First-principles data

According to r2SCAN+rVV10, C16H28N2O5 (P1) has an avg. Bader vol. (C) of 7.9 Å³, an avg. Bader vol. (H) of 6.2 Å³, an avg. Bader vol. (O) of 15.5 Å³ and an avg. Bader vol. (N) of 11.1 Å³.
At the r2SCAN+U+rVV10 level, MnCs3Cl5 (I4/mcm) shows an avg. Bader vol. (Cs) of 37.5 Å³, an avg. Bader vol. (Mn) of 13.8 Å³ and an avg. Bader vol. (Cl) of 35.5 Å³.
At the r2SCAN+rVV10 level, TeF4 (C2/c) shows an avg. Bader vol. (Te) of 17.1 Å³ and an avg. Bader vol. (F) of 15.1 Å³.
At the DFT (r2SCAN) level, Pt4NiCo3 (I4/mmm) shows an avg. Bader vol. (Co) of 9.9 Å³, an avg. Bader vol. (Ni) of 10.2 Å³ and an avg. Bader vol. (Pt) of 16.6 Å³.
According to DFT (r2SCAN), Ni12SnSb3 (P4/mmm) has an avg. Bader vol. (Ni) of 11.5 Å³, an avg. Bader vol. (Sn) of 14.9 Å³ and an avg. Bader vol. (Sb) of 16.2 Å³.
At the r2SCAN+rVV10 level, Gd3BiO4I4 (Amm2) shows an avg. Bader vol. (Gd) of 15.9 Å³, an avg. Bader vol. (Bi) of 19.4 Å³, an avg. Bader vol. (O) of 12.6 Å³ and an avg. Bader vol. (I) of 43.1 Å³.
At the r2SCAN+rVV10 level, La6Bi3Sb2Se (C2/m) shows an avg. Bader vol. (La) of 24.7 Å³, an avg. Bader vol. (Bi) of 46.1 Å³, an avg. Bader vol. (Sb) of 44.7 Å³ and an avg. Bader vol. (Se) of 37.3 Å³.
At the r2SCAN+rVV10 level, Tl2LiCsBr8 (R32) shows an avg. Bader vol. (Cs) of 39.5 Å³, an avg. Bader vol. (Li) of 4.5 Å³, an avg. Bader vol. (Tl) of 24.3 Å³ and an avg. Bader vol. (Br) of 38.9 Å³.
At the DFT (r2SCAN) level, HgSrCs2F6 (Fm-3m) shows an avg. Bader vol. (Cs) of 35.3 Å³, an avg. Bader vol. (Sr) of 16.3 Å³, an avg. Bader vol. (Hg) of 17.7 Å³ and an avg. Bader vol. (F) of 16.6 Å³.
At the DFT (r2SCAN) level, ZnPd2Y3 (P4/mmm) shows an avg. Bader vol. (Y) of 16.2 Å³, an avg. Bader vol. (Pd) of 28.0 Å³ and an avg. Bader vol. (Zn) of 26.1 Å³.
At the r2SCAN+rVV10 level, MnCsS2 (C2/c) shows an avg. Bader vol. (Cs) of 38.8 Å³, an avg. Bader vol. (Mn) of 12.6 Å³ and an avg. Bader vol. (S) of 34.0 Å³.
At the DFT (r2SCAN) level, IrNi4La2Ge3 (P-4m2) shows an avg. Bader vol. (La) of 20.2 Å³, an avg. Bader vol. (Ni) of 14.0 Å³, an avg. Bader vol. (Ir) of 20.9 Å³ and an avg. Bader vol. (Ge) of 17.7 Å³.
At the DFT (r2SCAN) level, InMnMoC (P-3m1) shows an avg. Bader vol. (Mo) of 14.4 Å³, an avg. Bader vol. (Mn) of 10.6 Å³, an avg. Bader vol. (In) of 20.1 Å³ and an avg. Bader vol. (C) of 9.8 Å³.
According to DFT (r2SCAN), La2GeN (Cmcm) has an avg. Bader vol. (La) of 23.6 Å³, an avg. Bader vol. (Ge) of 25.7 Å³ and an avg. Bader vol. (N) of 18.6 Å³.
According to DFT (r2SCAN), Cu6SrSi4 (P-6m2) has an avg. Bader vol. (Sr) of 16.7 Å³, an avg. Bader vol. (Cu) of 13.1 Å³ and an avg. Bader vol. (Si) of 15.6 Å³.
At the DFT (r2SCAN) level, Fe2Zr5 (C2/c) shows an avg. Bader vol. (Zr) of 18.5 Å³ and an avg. Bader vol. (Fe) of 23.2 Å³.